First-principles data

gaseous V(vinyl)Cl3, name: trichloro(vinyl)vanadium
functional: ωB97X-D3(BJ)
max. bond angle Cl-V-Cl: 118 degrees